First-principles data

r2SCAN gives Au₂Y₅Sb in No. 140 a PDOS(E_F) of yttrium 4d orbitals per eV per atom of Y of 0.96, a PDOS(E_F) of gold 5d orbitals per eV per atom of Au of 0.075, a PDOS(E_F) of antimony 5s orbitals per eV per atom of Sb of 0.016 and a PDOS(E_F) of antimony 5p orbitals per eV per atom of Sb of 0.16.
r2SCAN predicts that CuHf₃ in No. 123 has a heat of formation of -0.07 eV per atom.